* gaseous Sc(NEtMe)2(OH), name: bis(ethylmethylamido)(hydroxo)scandium: ωB97M-V//ωB97X-D3(BJ) ΔE for cation relaxation from the neutral equilibrium structure to a rearranged structure -0.77 eV
* reaction H2* → 2 H* on Al/Ni-terminated NiAl(110) precovered with 14.9 H per nm², simulation cell of 0.94 nm² in the surface plane: optB88-vdW//rev-vdW-DF2 (remark: the same calculation in rev-vdW-DF2 missed its lab check on clean surfaces' barriers; the layer rearranges into a higher form than its reference, and a lower one may exist; DFT didn't follow the whole path) activation barrier for the back reaction starting from separately adsorbed products 0.50 eV
* amorphous SiO_x (x = 1.5) in a supercell of composition Si44O66, reaction Si-O + H2 → Si-H + H-O of one molecule with one Si-O bond, for one representative 1.6 Å Si–O bond, attacked Si coordinated by 4 O, leaving O by 2 Si, Si–O–Si angle 156°: r2SCAN+rVV10 (remark: this method missed its lab check on reaction energies; the glass is a bond-switching model; the attacked bond doesn't fully break) ΔG of reaction at 25 °C, 1 bar per gas 2.14 eV, ΔG of reaction at 400 °C, 1 bar per gas 2.63 eV, ΔG of reaction at 900 °C, 1 bar per gas 3.30 eV
* (-111) facet of monoclinic HfO2 hydroxylated to 2.3 terminal and 2.3 bridging OH sites per nm², band of the bend of OH bonded to two Hf (the highest in wavenumber of 4 such; one mode per cell) at the reacting site after the step O-H* + RuCp2 → O-Ru(C5H5)* + CpH, lateral cell size 1.3 nm²: r2SCAN+rVV10 (remark: not checked against measurements; the product may have lower forms) infrared band strength per cell for out-of-plane polarisation 0.4 km/mol
* reaction Rh(C2H4)2Cp(g) + 5/2 N2H4(g) → Rh(s) + 2 C2H4(g) + 5 HCN(g) + 5 H2(g): ωB97M(2) with measured sublimation enthalpies (remark: the same calculation in ωB97M-V missed its lab check) ΔrH(298 K) 3.60 eV
* amorphous In-Ga-Zn oxide (In:Ga:Zn = 5:1:3), O atom (bonded to 4 In; to 4 In and 1 Zn without the defect; 3.00 Å from the defect) at an O vacancy holding one H (charge -1; as H on metal; the missing O was bonded to 2 In and 2 Zn; nearest metals In at 1.6 Å, In at 2.0 Å, Zn at 2.1 Å, Zn at 3.2 Å and Zn at 3.5 Å): HSE06 on r2SCAN geometries (remark: such values missed their lab check; a learned potential made the glass; metals trap two of the electrons, and in HSE06 such forms are almost never as stable as charge +1) nuclear quadrupole coupling constant C_Q of ¹⁷O -2.56 MHz
* TiN in Fm-3m, interstitial Sn: RPBE on r2SCAN geometries (remark: not checked against measurements; it pushes an atom of N off its site) solution energy of Sn relative to bulk Sn 14.12 eV
* indium phosphide InP, substitutional Rh on the In site, ground-state structure at each charge state q: r²SCAN defect relaxation volume in charge state -1 at EF = E_VBM -14.7 Å3, relaxation volume at charge -1, Fermi level at the bottom of the conduction band -28.4 Å3, strain derivative of the defect formation energy, dE_f/dε, for biaxial tension in the (001) plane, q = -1, EF at the VBM 57 meV/%, ∂E_form/∂ε for [110] uniaxial loading with free lateral relaxation, tensile strain positive, charge -1, Fermi energy at the VBM 28 meV/%
* diamond-cubic Ge in Fd-3m, Ga on Ge's site next to In on Ge's site, net spin 1 μB at charge -1 and 0 μB at charge -2: HISS (remark: the pair isn't bound at some charges; such barriers missed their lab check, and real ones can be far lower) classical e⁻ capture barrier (CCD curve crossing, q_initial = -1) 0.11 eV, Marcus barrier for electron capture in charge state -1 0.14 eV, Marcus barrier for hole capture in charge state -2 0.18 eV
* amorphous Ga-Zn mixed oxide with a molar Ga-to-Zn ratio of 1:1, O atom (bonded to 1 Ga and 2 Zn at 1.81 to 2.03 Å), quenched structure 3, no defects: HSE06 on r2SCAN geometries (remark: such values missed their lab check; a learned potential made the glass) nuclear quadrupole coupling constant C_Q of ¹⁷O 4.61 MHz
* Si dangling bond with two N and one O back bonds near the Si(001)/Si4O5N2 interface, 4.1 Å into the amorphous Si4O5N2 from interface 1, total charge 0, reaction: Si-H + HCl → Si-Cl + H2: HSE06 (remark: one path at one site in one model; not checked against measurements) forward activation energy 0.68 eV, Ea,rev 0.65 eV, reaction energy (negative = exothermic) 0.02 eV
* pre-reactive complex for the protonolysis reaction RuF5 + H2O2 → Ru(OOH)F4 + HF in the gas phase, quartet state: ωB97X-D3(BJ) molar entropy at 298 K and 1 bar referenced to the isolated reactants -144.9 J/(mol K), d(F–H) of the additional bond between the reactants 1.54 Å, Mayer bond order for the additional inter-reactant F-H bond 0.13, net Hirshfeld charge on the first reactant moiety -0.29 e, net unpaired spin population on the atoms from the first reactant 1.99